First-principles data

[HSE06] monoclinic AgAl2S3I (Cm) (remark: without LO-TO splitting): top zone-centre optical mode = 465 cm-1
[PBEsol] tetragonal InO (indium monoxide) (I4/mmm): volume per atom = 18.2 Å3/atom
[r2SCAN] InAlN2 (R-3m), +3.6% biaxial strain in the (0001) plane: cell length a = 3.187 Å, cell parameter along the c axis = 15.09 Å, theoretical density = 6.375 g/cm^3, mean NN distance = 2.187 Å, shortest In–X distance (X in the first shell) = 2.323 Å, largest In–ligand distance in the first coordination shell = 2.323 Å
[r2SCAN] hexagonal CsRbLa2O4 (P-6m2), +3% biaxial strain in the (0001) plane, other dimensions held: mean NN distance = 2.667 Å, shortest Rb–X distance (X in the first shell) = 3.075 Å, largest Rb–ligand distance in the first coordination shell = 3.075 Å
[PBEsol] Hf2Pd3Ag (P4mm), +0.5% uniaxial strain along [001]: electronic DOS in a window of about ±0.2 eV centered on the Fermi energy = 0.373 states/eV per atom, strain energy per atom = 0.298 meV/atom, uniaxial stress σ (positive in tension) = 0.994 GPa
[BEEF-vdW] tetragonal Zr3Se2 (I4/mmm): volume per atom = 22.7 Å3/atom
[r2SCAN] trigonal Rb2HfF6 (rubidium hexafluorohafnate) (P-3m1): static εr = 7.6
[B3LYP] CuAu-type copper indium diselenide, -3% biaxial strain in the (001) plane (remark: doubtful: the run may have ended in a false, metastable or unconverged electronic or spin state): theoretical bandgap energy = 0.00 eV; vs lab value: unstrained CuInSe2 (chalcopyrite, I-42d): band gap 1.0 eV (298 K)
[PBEsol] rhombohedral BaCaBiTaO6 (R3): lowest ω_opt(Γ) (< 0 if imaginary) = 83.51 cm-1, mean high-frequency relative permittivity = 5.419, zero-frequency electronic refractive index (directional average) = 2.328, extraordinary minus ordinary refractive index = -0.066
[HSE06+D3(BJ)] monoclinic TeSe2 (C2): volume per atom = 26.7 Å3/atom
[r2SCAN] tetragonal Cu8Co (I4/mmm), on the lattice of Cu8Al: lowest ω_opt(Γ) (< 0 if imaginary) = 137.3 cm-1
[Tersoff (force field)] monoclinic Ge5Si3 (Cm), -2% biaxial strain in the (010) plane: lowest ω_opt(Γ) (< 0 if imaginary) = 117.8 cm-1